Computed values

TiSi (110)/Dy₂O₂Te (102) interface by r2SCAN+rVV10 -> closest atomic contact across the interface 1.93 Å, dipole-induced potential shift at the interface 1.06 eV
NiSi/Si (001) contact, with interfacial Mg by r2SCAN with HSE06 band edges (remark: this method failed its lab check) -> barrier height ΦBn 0.50 eV, barrier height ΦBp 0.62 eV
Cu3Au(111) on TeO2(100) (paratellurite structure) by r2SCAN+rVV10 -> interfacial separation 2.06 Å
WSi2N4 on phosphorene by HSE06 with r2SCAN's spin-orbit shift -> calculated bandgap of phosphorene 1.554 eV, calculated bandgap of WSi₂N₄ 2.730 eV